wurtzite-type Zn0.67Mg0.33O containing Zr at 4.17% of cation sites and charge-balancing cation vacancies at 4.17% of cation sites, zero stress, one Zn28Mg16Zr2O48 special quasirandom structure (SQS) / r²SCAN (remark: not checked against measurements) / electromechanical coupling coefficient k_t² 16.7 %
wurtzite Ga0.75Sc0.25N with B on 12.5% of the cation sites, stress-free, one quasi-random Ga30Sc12B6N48 cell / HSE06 (remark: not checked against measurements) / electromechanical coupling coefficient k_t² 12.1 %